{"compound": "NdIrSi3", "space_group": "I4mm", "system": "valence-band holes", "method": "HSE", "(PF/τ)_max (300 K) [×10¹⁰ W/(m K² s)]": 0.72, "(PF/τ)_max (600 K) [×10¹⁰ W/(m K² s)]": 1.8, "(PF/τ)_max (900 K) [×10¹⁰ W/(m K² s)]": 2.5}